r2SCAN-D4//ωB97X-D3(BJ) run on removal of one chlorine atom from an isolated MgCl(NCO) molecule to leave Mg(NCO) (remark: not checked against measurements) finished: bond dissociation energy at 0 K = 4.70 eV
CCSD(T)//ωB97X-D3(BJ) run on SeBr(NH2) → SeBr + NH2 (gas phase) (remark: not checked against measurements) finished: bond dissociation energy at 0 K = 2.51 eV
CCSD(T)//ωB97X-D3(BJ) run on removal of one hydrogen atom from an isolated MoO2HCl molecule to leave MoO2Cl (remark: not checked against measurements; some of this molecule's thresholds have a large triples correction) finished: bond dissociation energy at 0 K = 2.98 eV
r2SCAN-D4//ωB97X-D3(BJ) run on removal of one fluorine atom from an isolated ClF4 molecule to leave ClF3 (remark: not checked against measurements) finished: bond dissociation energy at 0 K = 1.15 eV
CCSD(T)//ωB97X-D3(BJ) run on gas-phase dissociation GaMe(OiPr) → Ga(OiPr) + CH3 (remark: not checked against measurements) finished: bond dissociation energy at 0 K = 0.85 eV
CCSD(T)//ωB97X-D3(BJ) run on removal of one fluorine atom from an isolated PF2 molecule to leave PF (remark: not checked against measurements) finished: bond dissociation energy at 0 K = 5.07 eV
CCSD(T)//ωB97X-D3(BJ) run on W(CO)2(N2) → W(CO)(N2) + CO (gas phase) (remark: not checked against measurements; some of this molecule's thresholds have a large triples correction; a ground state's spin is unsure) finished: bond dissociation energy at 0 K = 2.69 eV
ωB97M-V//ωB97X-D3(BJ) run on W(CO)5(PH3) → W(CO)5 + PH3 (gas phase) (remark: not checked against measurements) finished: bond dissociation energy at 0 K = 1.64 eV
CCSD(T)//ωB97X-D3(BJ) run on SnCl(OH) → SnCl + OH (gas phase) (remark: not checked against measurements) finished: bond dissociation energy at 0 K = 4.04 eV
PBE0-D3(BJ)//ωB97X-D3(BJ) run on the gas-phase dissociation WF5(OiPr) → WF5 + OiPr (remark: not checked against measurements) finished: bond dissociation energy at 0 K = 3.94 eV
r2SCAN-D4//ωB97X-D3(BJ) run on gas-phase dissociation nacnac → CH3NCCHC(CH3)NCH3 + CH3, parent molecule: the neutral radical of the N,N'-dimethyl-2,4-pentanediiminato ligand (remark: not checked against measurements) finished: bond dissociation energy at 0 K = 1.62 eV
r2SCAN-D4//ωB97X-D3(BJ) run on gas-phase dissociation Ru(chd)(CO)3 → Ru(CO)3 + chd, chd: 1,3-cyclohexadiene (remark: not checked against measurements) finished: bond dissociation energy at 0 K = 2.77 eV
B2GP-PLYP-D3(BJ)//ωB97X-D3(BJ) run on GeCl2(OH)2 → GeCl2(OH) + OH (gas phase) (remark: not checked against measurements) finished: bond dissociation energy at 0 K = 4.25 eV
ωB97M-V//ωB97X-D3(BJ) run on the gas-phase dissociation TaH2Cl2 → TaHCl2 + H (remark: not checked against measurements) finished: bond dissociation energy at 0 K = 3.01 eV
r2SCAN-D4//ωB97X-D3(BJ) run on gas-phase dissociation Ru(Me-amd) → Ru + Me-amd, Me-amd: N,N'-dimethylacetamidinato (remark: not checked against measurements; a ground state's spin is unsure; an atom's spin-orbit lowering may be too small) finished: bond dissociation energy at 0 K = 2.70 eV
B2GP-PLYP-D3(BJ)//ωB97X-D3(BJ) run on the gas-phase dissociation AlH2(SiH3) → AlH(SiH3) + H (remark: not checked against measurements) finished: bond dissociation energy at 0 K = 3.41 eV
CCSD(T)//ωB97X-D3(BJ) run on removal of one oxygen atom from an isolated IrOCl molecule to leave IrCl (remark: not checked against measurements; some of this molecule's thresholds have a large triples correction; spin-contaminated) finished: bond dissociation energy at 0 K = 5.50 eV
PBE0-D3(BJ)//ωB97X-D3(BJ) run on gas-phase dissociation Si(vinyl) → Si + C2H3 (remark: not checked against measurements) finished: bond dissociation energy at 0 K = 3.46 eV
r2SCAN-D4//ωB97X-D3(BJ) run on gas-phase dissociation HfCl3(dmp) → HfCl2(dmp) + Cl, dmp: 3-dimethylaminopropyl (remark: not checked against measurements) finished: bond dissociation energy at 0 K = 5.33 eV
CCSD(T)//ωB97X-D3(BJ) run on removal of one hydrogen atom from an isolated HfHF molecule to leave HfF (remark: not checked against measurements) finished: bond dissociation energy at 0 K = 2.63 eV
ωB97M-V//ωB97X-D3(BJ) run on gas-phase dissociation TiCpMe2 → TiMe2 + Cp (remark: not checked against measurements) finished: bond dissociation energy at 0 K = 4.10 eV
r2SCAN-D4//ωB97X-D3(BJ) run on La(OH)3 → La(OH)2 + OH (gas phase) (remark: not checked against measurements) finished: bond dissociation energy at 0 K = 5.02 eV
r2SCAN-D4//ωB97X-D3(BJ) run on removal of one oxygen atom from an isolated WOBr molecule to leave WBr (remark: not checked against measurements) finished: bond dissociation energy at 0 K = 7.64 eV
r2SCAN-D4//ωB97X-D3(BJ) run on gas-phase dissociation Rh(C5Me5) → Rh + C5Me5 (remark: not checked against measurements; a ground state's spin is unsure; an atom's spin-orbit lowering may be too small) finished: bond dissociation energy at 0 K = 2.90 eV